DFT results

Task: estimate the DFT (r2SCAN) result for N6 Nb1 Zr5 [P-3m1].
Answer: mean atomic volume 11.8 Å³/atom

Task: estimate the DFT-PBE result for Pb<sub>2</sub>ZrTiO<sub>6</sub> (lead zirconate titanate 50/50) [P4mm] (-3% uniaxial strain along [110]).
Answer: direction-averaged hole mass m<sub>h</sub> (harmonic mean) 0.604 m0, E<sub>strain</sub> 3.426 meV/atom and uniaxial stress (+ tensile, − compressive) -2.920 GPa

Task: estimate the DFT (r2SCAN) result for Ca2 La1 [Fd-3m].
Answer: calculated bandgap energy 0.00 eV

Task: estimate the DFT-PBEsol result for Fe3 Ni3 Pt2 [P-4m2].
Answer: magnetic moment per atom 1.41 Bohr magnetons per atom

Q: What does DFT (r2SCAN) give for CaPbZrTiO6 [Amm2] (remark: doubtful: it includes the strain energy of another functional's geometry)?
A: The energy relative to the ordered Pm structure is 0.057 meV/atom.

Q: What does PW91 give for a two-dimensional structure of PtSe<sub>2</sub> (platinum(IV) selenide) (+2.4% uniaxial strain in its plane, at right angles to a shortest lattice vector)?
A: The conduction-band effective mass is 0.29 m0.

Q: What does DFT-PBE give for Al2 As3 Ga4 P3 [P3m1]?
A: The direction-averaged hole mass m<sub>h</sub> (harmonic mean) is 0.199 m0, the Hill shear modulus is 43.91 GPa, the Hill-averaged Young's modulus is 109.1 GPa, the elastic constant C<sub>11</sub> is 135.1 GPa and the elastic constant C<sub>12</sub> is 44.93 GPa.

Q: What does DFT-PBE give for Cd1 Ga1 In1 O4 [Imma] (-2.25% biaxial strain in the (100) plane)?
A: The first-shell Cd bond distance (max.) is 2.191 Å and the ε<sub>zz</sub> (z normal to the (100) plane) is 2.337 %.